Computed values

A-La2O3, H-Al pair (H_{i}–Al_{La}), q = -1, point group Cs by HSE06 at r2SCAN's lattice -> average distance between the defect H and its 3 neighbouring La atoms in a supercell of 70 lattice sites sampled at a single k-point 2.528 Å, average distance between the defect Al and its 4 neighbouring O atoms in a supercell of 70 lattice sites sampled at a single k-point 1.792 Å